monoclinic HfO$_2$, interstitial hydrogen
functional: DD-RSH-CAM
d$_{NN}$(H–O) at q = +1: 0.97 Å
d$_{NN}$(H–Hf) at q = -1: 2.00 Å

the gas-phase dissociative electron attachment e⁻ + FeCpCl → FeCp + Cl⁻
functional: B2GP-PLYP-D3(BJ)//ωB97X-D3(BJ)
remark: not checked against measurements; a ground state's spin is unsure
E$_{th}$ (thermochemical, 0 K): 1.21 eV

amorphous In-Ga-Zn oxide (In:Ga:Zn = 4:2:3), Ga atom (bonded to 5 O at 1.90 to 2.01 Å), defect-free, quenched sample 1
functional: LAK on r2SCAN geometries
remark: such values missed their lab check; a learned potential made the glass
⁷¹Ga quadrupolar coupling constant C_Q: 21.9 MHz

second intermediate in the aqueous cleavage of the Ge-Si bond of Ge(OSiH3)2(SiH3)-SiH3 (a cluster model of SiGe under its native oxide) by OH⁻, 3 further explicit waters, etchant at 1 mol/L, associative path; at this point: with the bond broken and a new group on the center
functional: ωB97M-V/SMD//B3LYP-D4
IAO atomic charge at the Ge centre: 1.30 e
partial charge on the leaving silicon from intrinsic atomic orbital analysis: -0.27 e

the reaction CHNH* → CNH* + H* on Ir(111)
functional: optB88-vdW//rev-vdW-DF2
remark: the same calculation in rev-vdW-DF2 missed its lab check
activation energy from the adsorbed reactant: 1.06 eV

amorphous oxide with a metal composition of In:Ga:Zn = 5:1:6, O atom (bonded to 4 In at 2.11 to 2.32 Å), defect-free, quenched sample 1
functional: r2SCAN with semicore states
remark: such values missed their lab check; a learned potential made the glass
¹⁷O quadrupolar coupling constant C_Q: -2.49 MHz

gaseous WEtCl5⁻, doublet, anion of: pentachloro(ethyl)tungsten
functional: ωB97X-D3(BJ)
W–C distance (center to ligand): 2.135 Å
shortest center-to-ligand W-Cl distance: 2.319 Å
maximum W–Cl distance (central atom to ligand): 2.378 Å
smallest ∠(C–W–Cl): 80 deg
maximum bond angle θ(C-W-Cl): 162 deg
minimum Cl-W-Cl angle: 83 deg

the gas-phase dissociative electron attachment e⁻ + WSCl3 → WCl3⁻ + S
functional: B2GP-PLYP-D3(BJ)//ωB97X-D3(BJ)
remark: not checked against measurements
E$_{th}$ (thermochemical, 0 K): 3.52 eV

a 6-atom Pd cluster on bare α-Al2O3(0001), lowest form found, unreacted with the surface
functional: r2SCAN+rVV10
remark: this method missed its lab check; this method wrongly makes the bulk metal magnetic
formation energy per atom relative to the bulk metal: 1.50 eV

O vacancy with added 2 F near the interface of amorphous Al2O3 on β-Ga2O3(-201), 1.1 Å into the amorphous Al2O3 from interface 1
functional: HISS
remark: one site in one model; not checked against measurements
E$_{bind}$(2 F) referenced to free atoms, positive for binding, q = 0 for both initial and final states: 11.68 eV
binding energy (positive if bound) relative to 2 free F atoms (Fermi level at the CBM of β-Ga2O3): 11.68 eV

reaction TaOF$_3$⁺(g) → TaF$_3$⁺(g) + O(g)
functional: ωB97M-V//ωB97X-D3(BJ)
remark: not checked against measurements
0 K dissociation energy: 4.25 eV

tetragonal (P42/nmc) HfO2 with La on 12.5% of the cation sites, Ge on 6.25% of the cation sites and compensating vacancies on 3.12% of the O sites, stress-free, one quasi-random Hf26La4Ge2O62 cell
functional: DFT-LDA
remark: not checked against measurements; the tetragonal cell is distorted, and is tetragonal only on average
average high-frequency dielectric constant ε$_∞$: 5.05

Si$_3$N$_4$(0001) (β phase, NH$_2$ coverage: 6.0 nm⁻², NH coverage: 6.0 nm⁻²), recoil ejection of H from the surface, kick along the outward normal to the H atom, which has 1 H-N bond to the surface and is outermost, 1.50 nm² cell at 0 K
functional: r²SCAN
H–N bond length to the surface before the recoil: 1.01 Å
q(H) of the kicked atom (Bader partitioning, before recoil): 0.41 e
mean Bader charge on the bonded N neighbors before the kick: -1.65 e

tetragonal (P42/nmc) phase of Hf$_{0.5}$Zr$_{0.5}$O$_2$ doped with Sc on 6.25% of cation sites, with 1.56% of the O sites vacant for charge compensation, clamped to the polar phase's (111) plane at -1% biaxial strain, in its own lowest orientation, one quasi-random Hf15Zr15Sc2O63 cell
functional: r2SCAN+rVV10
average Bader charge per Sc atom: 2.12 e
average Bader charge per Hf atom: 2.73 e
average Bader charge per Zr atom: 2.69 e
average Bader charge per O atom: -1.36 e

Ru(0001) (clean surface), tricarbonyl(trimethylenemethane)ruthenium adsorbed on a full inhibitor layer of HCOOH (bound by HCOOH → CHO2* + ½ H2; 7.6 per nm²), less one molecule per cell,, 1.57 nm² cell
functional: transition-state theory on rev-vdW-DF2//r2SCAN+rVV10
remark: not checked against measurements; the inhibitors move aside, over an unknown barrier; with estimated vibrations
Arrhenius activation energy for molecular desorption (250 °C): 0.56 eV
log10 of the rate constant for non-dissociative desorption in s⁻¹ at 150 °C: 11.4
log10 of the rate constant for non-dissociative desorption in s⁻¹ at 250 °C: 12.8

reaction Co(Me-amd)2(g) + Si2H6(g) → CoSi2(s) + 2 CH3NC(CH3)NCH2(g) + 4 H2(g), Me-amd: N,N'-dimethylacetamidinate
functional: ωB97M(2) with measured sublimation enthalpies and rev-vdW-DF2's formation energy of the solid
remark: the same calculation in ωB97M-V missed its lab check
ΔH$_r$ at 298 K: -0.26 eV

amorphous GaZnO_x (Ga/Zn = 2/1), O atom (bonded to 2 Ga and 2 Zn; 3.61 Å from the defect) at an O vacancy holding one H (charge -1; as H on metal; the missing O was bonded to 3 Ga; nearest metals Ga at 1.9 Å, Ga at 1.9 Å, Ga at 2.3 Å, Zn at 3.2 Å and Ga at 3.3 Å)
functional: r²SCAN
remark: such values missed their lab check; a learned potential made the glass; metals trap two of the electrons, and in HSE06 such forms are almost never as stable as charge +1; the sign means little, as η is near 1
¹⁷O quadrupolar coupling constant C_Q: -3.00 MHz
electric field gradient asymmetry parameter: 0.96

the reaction CH3CH* → CH3* + CH* on Al/Sc-terminated Al3Sc(111)
functional: rev-vdW-DF2
breaking C–C bond length in the transition state: 2.54 Å
absolute value of the transition-state imaginary frequency, frozen slab: 303 cm^-1
q$_{ads}$(TS), net Bader charge: -2.04 e
zero-point vibrational energy correction to the forward reaction barrier: -0.15 eV

the hcp Ru(0001) / bcc Mo(110) junction, the lowest in energy of 3 small samples, listed from the bottom up, matched at 15:14 surface cells, strained by up to 1.4%, each crystal's close-packed rows turned from the last one's by 11°, with about 25% of the atoms exchanged at random between the two interfacial planes
functional: GGA-PBEsol
remark: the same calculation in r2SCAN missed its lab check; the mixing is imposed, and needn't be stable
Mo-on-Ru work of adhesion (unmixing energy included): 5.21 J/m^2

zero-bias junction of w-AlN(0001) with N-terminated NbN(111) on both sides, 8 cation planes thick, rock-salt NbN strained to fit the film, abrupt single-domain model
functional: r2SCAN+rVV10
remark: the same calculation in HSE06 missed its lab check; an electrode reconstructed
electron SBH at the interface on the tail side of the polarization vector: 4.28 eV
n-type Schottky barrier with polarisation pointing towards the interface: 3.27 eV
Schottky barrier for holes Φ$_{Bp}$ (P away from the contact): 0.62 eV
hole barrier Φ$_h$ at the interface with positive bound polarization charge: 1.63 eV

C40 TaSi$_2$, (11-20) top surface, current in that plane and perpendicular to [0001], single crystal with fully diffuse surfaces
functional: r2SCAN + a Boltzmann size-effect model
remark: not checked against measurements; its bulk resistivity comes from a calculation that missed its lab check
thin-film resistivity at 295 K and 5 nm thickness: 61.8 μΩ·cm
thin-film resistivity at 295 K and 10 nm thickness: 48.8 μΩ·cm
thin-film resistivity at 295 K and 20 nm thickness: 42.6 μΩ·cm

rutile TiO$_2$, carbon at the titanium position
functional: r2SCAN with HSE06 band edges
highest stable charge state: 4 e
minimum stable charge state: 0.00 e

ZrCl$_4$ adsorbed on H-terminated Si(100)-(2×1) with one H per dimer atom, coverage 0.85 per nm², intact
functional: HSE06-D3//r2SCAN+rVV10
remark: not checked against measurements
adsorbate binding energy E$_b$ (more negative = stronger binding): -0.71 eV

Al(N,N'-dimethylacetamidinate)I2 fragment on Al/Co-terminated CoAl(110), Me-amd: N,N'-dimethylacetamidinate
functional: rev-vdW-DF2
remark: an adsorbate has partly split
ΔZPE of adsorption: 0 eV
net atoms-in-molecules (AIM) charge of the adsorbate: 0.21 e
work function change upon adsorption at one adsorbate per 0.91 nm²: -1.79 eV
upper end of the adsorbate's harmonic vibrational spectrum: 3056 cm^-1

gaseous CH3CH2CH2CH2S
functional: ωB97M-V//ωB97X-D3(BJ)
remark: not checked against measurements
adiabatic EA: 1.93 eV

the gas-phase dissociative ionization e⁻ + SiMe2(NEt2) → SiMe(NEt2)⁺ + CH3 + 2 e⁻
functional: r2SCAN-D4//ωB97X-D3(BJ)
remark: not checked against measurements
E$_{th}$ (thermochemical, 0 K): 9.21 eV

tetragonal (P42/nmc) Hf0.5Zr0.5O2 with Ba on 6.25% of the cation sites and compensating vacancies on 3.12% of the O sites, stress-free, one quasi-random Hf15Zr15Ba2O62 cell
functional: GGA-PBEsol
remark: the same calculation in r2SCAN+rVV10 missed its lab check; the tetragonal cell is distorted, and is tetragonal only on average; linear only in small fields
one third of the trace of the static dielectric tensor at fixed strain: 31.7
lowest principal low-frequency permittivity at constant strain, electronic plus ionic: 26.3
second-largest principal static permittivity at constant strain: 30.1
largest principal static ε$_r$ at constant strain: 38.6

InGaZnO$_4$ in the amorphous phase, O atom (of a hydroxyl; neighbours Ga at 1.87 Å (which has 4 O), In at 2.21 Å (6 O); H at 0.991 Å; 0.99 Å from the defect) at interstitial H (charge +1; as a hydroxyl; nearest metals Ga at 2.4 Å, Ga at 2.5 Å, In at 2.5 Å, In at 2.6 Å and Zn at 3.3 Å), 1 eV broadening, energy scale calibrated to ZnO's measured peak
functional: LAK with a full core hole on r2SCAN geometries
remark: such values missed their lab check; a learned potential made the glass
O K-edge onset energy (σ = 0.25 Mb): 533.60 eV
center of gravity of the O K-edge absorption from 528 to 548 eV: 539.51 eV
1st peak energy in O K-XANES (of 2 peaks): 536.6 eV
O K-edge NEXAFS peak energy (2nd peak out of 2): 539.1 eV

amorphous SiO$_2$ surface model (OH coverage = 4.1 nm⁻²), band of the O-H stretch of hydrogen-bonded OH bonded to Si (the highest in wavenumber of 3 such; one mode per cell) at the reacting site before the step O-H* + HfCl4 → O-HfCl3* + HCl, 1.5 nm² cell
functional: GGA-PBEsol
remark: one small patch, and a learned potential made the glass
mean bond length ⟨r⟩ of the stretching bonds: 0.984 Å

CuAu-type InGaAs$_2$, interstitial beryllium, an ordered alloy, in the lowest form on its migration path
functional: HSE
remark: a rival form or path lies close; not checked against measurements
relaxation volume in charge state +2 with the Fermi level at the valence band maximum: 11.2 Å^3
ΔV$_{rel}$ (q = +2, E$_F$ = E$_C$): 44.5 Å^3

polar orthorhombic ZrO$_2$ (space group 29) with cation-site Sc at 6.25% and compensating O vacancies on 1.56% of the O sublattice, (001) film at 0% biaxial strain, one quasi-random Zr30Sc2O63 cell, uniform polarization reversal with the polar and spacer layers swapping roles
functional: GGA-PBEsol
remark: not checked against measurements
transition-state energy for polarization switching, relative to the initial polar state: 35.6 meV per formula unit
energy of the switched state referenced to the as-built state, dopants staying on the same sites: 13.0 meV per formula unit
P$_s$ = ΔP/2 along the c axis: 49.8 μC/cm2

bare W(110) vs. amorphous Si$_3$N$_4$ (4.3 nm⁻² NH$_2$, 4.3 nm⁻² NH), initial uptake of HfI4 after the inhibitor trimethoxy(propyl)silane (100 Pa; a full layer wherever it stays), precursor at 10 Pa
functional: transition-state theory on r2SCAN+rVV10 (no better than guessing on published processes)
remark: this method missed its lab check on sticking probabilities; first steps on ideal surfaces, not a film's selectivity; one patch of a glass that a learned potential made; the limits are for a further step that takes 1 s or no time; the slab has a lower form; this approach missed its lab check on selectivity
lower bound on the uptake rate on W(110) relative to that on Si$_3$N$_4$ at 150 °C, as log10: -4.2
upper bound on log10 of the uptake-rate ratio, W(110) to Si$_3$N$_4$, at 150 °C: -0.3